Simulation summary

the study of a defect (r2SCAN, along one configuration coordinate) run on RbCuGaAlS₄ [#15], phosphorus on the sulfur site (PS) finished: defect Huang-Rhys factor S = 8.4
the study of a defect (r2SCAN, along one configuration coordinate) run on KMg₃Pd(AsO₄)₃ [#15], nitrogen on the oxygen site (NO) finished: defect Huang-Rhys factor S = 13.6
the study of a defect (r2SCAN, along one configuration coordinate) run on LaMoO₅ [#14], nitrogen on the oxygen site (NO) finished: defect Huang-Rhys factor S = 26.5, room-temperature linewidth of the acceptor emission band = 0.79 eV
the study of a defect (r2SCAN+rVV10, along one configuration coordinate) run on Li₂AgI₃ [#12], tellurium on the iodine site (TeI) finished: defect Huang-Rhys factor S = 23.9, room-temperature linewidth of the acceptor emission band = 0.41 eV